{"formula": "GeSnSSe", "sg": "No. 160", "xc": "DFT-PBEsol", "volume [Å3/atom]": 22.8}
{"formula": "BaAlGeH", "sg": "No. 156", "xc": "HSE06@PBE", "calculated direct gap Eg,dir [eV]": 1.696}
{"formula": "In2PAs", "sg": "No. 6", "xc": "SevenNet-l3i5 (machine-learned potential)", "wavenumber of the lowest-lying optical phonon at the Brillouin zone centre (negative if imaginary) [cm-1]": 45.09}
{"formula": "tin tungsten oxide (SnWO5)", "sg": "No. 107", "case": "at 6 GPa", "xc": "B3LYP", "calculated direct gap Eg,dir [eV]": 4.389}